DFT results

[GGA-PBEsol] a single Ti adatom at a B step (with a triangular microfacet) of Pt(111) (remark: the same calculation in r2SCAN+rVV10 missed its lab check on metal adatoms; the adatom is metastable, as it's lower once it enters or rearranges the surface): energy change on adsorbing a free atom at the step's foot (negative if bound) = -8.109 eV